We ran DFT (PBEsol) on the (100) surface of AgCuTl2Cl6 (I4/mmm) (13.7 Å film) and found that its calculated bandgap energy is 0.00 eV.
We ran HSE06 hybrid DFT on a (0 0 1) slab of FeLiSi2O6 pyroxene (#15) (slab thickness = 9.9 Å) (remark: not the ground state) and found that its calculated bandgap energy is 1.94 eV.